compound, case, method, remark, result
reaction Ru(CH2CHCHCH2)(PhEt)* → Ru(cyclo[C(CHCH3)CHCHCHCHCH])(CH2CHCHCH2)* + H* on Ru(10-11), PhEt: ethylbenzene, r²SCAN+rVV10//rev-vdW-DF2, "the same calculation in rev-vdW-DF2 missed its lab check; an adsorbate's ring lies on the surface, and has nearly left its metal", transition-state energy relative to the adsorbed reactant 0.61 eV
the reaction HCl* → Cl* + H* on Si-terminated tetragonal WSi2(112) precovered with 8.0 Cl per nm², 1.24 nm² cell, optB88-vdW//rev-vdW-DF2, the same calculation in rev-vdW-DF2 missed its lab check on clean surfaces' barriers; the surface itself rearranges; the layer rearranges into a lower form than its reference; the layer has a lower arrangement that the search missed; counts from the reactant's rearranged layer; may include a further rebuilding of the surface, transition-state energy relative to the adsorbed reactant 0.62 eV
reaction Al(CH3CH(CH2)CH3)3* → Al(CH3CH(CH2)CH3)2* + CH3CH(CH2)CH3* on Al/Ni-terminated NiAl(110) precovered with 2.4 Me-amd per nm², "1.64 nm² cell, Me-amd: N,N'-dimethylacetamidinate", RPBE//rev-vdW-DF2, "it may split as it lands; the layer rearranges into a higher form than its reference, and a lower one may exist; the reactant is unbound in this method, so this means little", transition-state energy relative to the adsorbed reactant 3.78 eV
CH3CH(CH3)OH* → CH3CH(CH2)OH* + H* on Cp-precovered Ir(111) (1.9 Cp/nm²), 1.61 nm² surface supercell, optB88-vdW//rev-vdW-DF2, the same calculation in rev-vdW-DF2 missed its lab check on clean surfaces' barriers; the layer has a lower arrangement that the search missed, "transition-state energy relative to the adsorbed reactant 0.88 eV; Ea,app (from the gas-phase reactant) 0.11 eV"
H2* → 2 H* on Si-terminated TaSi2(10-12) with 5.2 Cl atoms per nm² preadsorbed, 1.53 nm² surface supercell, rev-vdW-DF2, this method missed its lab check on clean surfaces' barriers, "transition-state energy relative to the adsorbed reactant 0.25 eV; reverse barrier height, Eb,rev, from products at infinite separation on the surface 0.66 eV; Ea,app (from the gas-phase reactant) 0.18 eV"
the reaction Ti(N(CH3)2)4* → Ti(CH3NCH2)(N(CH3)2)3* + H* on Si/Ti-terminated Ti5Si3(0001), -, optB88-vdW//rev-vdW-DF2, the same calculation in rev-vdW-DF2 missed its lab check; the program warned about an electronic state, "transition-state energy relative to the adsorbed reactant 0.73 eV; Ea,app (from the gas-phase reactant) -2.65 eV"
reaction CCC* → C2* + C* on Al/Cu-terminated η2-CuAl(001) (axes b < c < a), -, r²SCAN+rVV10//rev-vdW-DF2, the same calculation in rev-vdW-DF2 missed its lab check, transition-state energy relative to the adsorbed reactant 1.12 eV
"HfSi(210) surface reaction HCO* → CO* + H* (Si-terminated slab, cell edges b < c < a)", -, rev-vdW-DF2, this method missed its lab check, transition-state energy relative to the adsorbed reactant 0.62 eV
the reaction SiHBr3* → SiHBr2* + Br* on Si-terminated ZrSi2(021) (axes c < a < b), -, rev-vdW-DF2, this method missed its lab check; the saddle is mainly another motion than the bond's breaking, "transition-state energy relative to the adsorbed reactant 0.12 eV; Ea,app (from the gas-phase reactant) -0.37 eV"
reaction Mo(CH2CHCH2)Cp(CO)2* → Mo(CH2CHCH2)(CO)2* + (Cp)* on Mo(321) precovered with 10.8 O per nm², 1.67 nm² surface supercell, optB88-vdW//rev-vdW-DF2, "the same calculation in rev-vdW-DF2 missed its lab check on clean surfaces' barriers; an adsorbed state may be short-lived; it may split as it lands; the barrier may be far too high, as the path may not begin at the reactant's lowest pose; the layer rearranges into a higher form than its reference, and a lower one may exist; the path may rise further; only an estimate, as no saddle converged", transition-state energy relative to the adsorbed reactant 1.43 eV
"SiBr3CH3(ads) → SiBr3(ads) + CH3(ads) on TiSi(210) (Si termination, cell axes b < c < a)", -, r²SCAN+rVV10//rev-vdW-DF2, "the same calculation in rev-vdW-DF2 missed its lab check; only an estimate, as no saddle converged", "transition-state energy relative to the adsorbed reactant 1.01 eV; Ea,app (from the gas-phase reactant) 0.23 eV"
dissociation of adsorbed CH2CN into adsorbed CHCN and H on the Hf/N-terminated HfN(100) surface, -, optB88-vdW//rev-vdW-DF2, the same calculation in rev-vdW-DF2 missed its lab check, transition-state energy relative to the adsorbed reactant 1.21 eV
the reaction TiF4* → TiF3* + F* on Al-terminated Al3Ti(110) precovered with 5.7 C2H5 per nm², 1.4 nm² cell, RPBE//rev-vdW-DF2, "the surface itself rearranges; the layer rearranges into a higher form than its reference, and a lower one may exist; an adsorbed state may be short-lived; the barrier may be too high, as the path starts above the reactants' lowest state; the saddle has no imaginary mode on a rigid slab; the reactant is unbound in this method, so this means little", transition-state energy relative to the adsorbed reactant 0.80 eV
CF3C(O)CC(CF3)O(ads) → CF2C(O)CC(CF3)O(ads) + F(ads) on Al/Cu-terminated θ-CuAl2(101), -, optB88-vdW//rev-vdW-DF2, the same calculation in rev-vdW-DF2 missed its lab check, transition-state energy relative to the adsorbed reactant 0.20 eV
SiH2Cl2* → SiH2Cl* + Cl* step on CoSi2(111) with Si termination and 9.0 Cl per nm² preadsorbed, 1.12 nm² surface supercell, RPBE//rev-vdW-DF2, "the surface itself rearranges; the barrier may be too high, as the path starts above the reactants' lowest state; may include a further rebuilding of the surface; the reactant is unbound in this method, so this means little", transition-state energy relative to the adsorbed reactant 5.11 eV
bond scission in adsorbed HN(CH3)2 yielding N(CH3)2* + H* on the Ni/Si termination of NiSi(010) (Miller indices for b < a < c), -, r²SCAN+rVV10//rev-vdW-DF2, the same calculation in rev-vdW-DF2 missed its lab check, "transition-state energy relative to the adsorbed reactant 0.60 eV; Ea,app (from the gas-phase reactant) -1.08 eV"